At the PBE0 level, orthorhombic Ba2SrTi3O9 in Amm2, orthorhombic (uniaxially strained by -2.25% along [100]) shows a calculated energy band gap of 4.40 eV.
According to HSE06, monoclinic MoSn2S3Se3 in Cm, monoclinic has a calculated energy band gap of 0.40 eV.
According to PBEsol0, trigonal Ga4TeSeS2 in P3m1, trigonal (under biaxial strain of -3.6% in the (0001) plane, other dimensions fixed) has a calculated energy band gap of 1.24 eV.
At the r2SCAN level, orthorhombic Na2GeO3 in Cmc21, orthorhombic (at a pressure of 20 GPa) shows a calculated energy band gap of 3.60 eV.
At the PBE level, tetragonal NaMn2InTe4 in I-42m, tetragonal (uniaxially strained by +3% along [110]) shows a calculated energy band gap of 1.07 eV.
At the PBE level, hexagonal CaZn2 in P6/mmm, hexagonal (under biaxial strain of +2% in the (0001) plane, other dimensions fixed) shows a calculated energy band gap of 0.00 eV.
At the B3LYP+D3(BJ)-ATM level, rhombohedral La4Y2O9 in R3, rhombohedral ((0001)-plane biaxial strain: -1%) shows a calculated energy band gap of 5.97 eV.
When unstrained SiC (phase not stated) is measured, the band gap is 2.86 eV (298 K, one of two polymorphs). According to PBE+D3(BJ)-ATM, SiC in I-4m2 (-2% biaxial strain in the (001) plane) has a calculated energy band gap of 0.00 eV.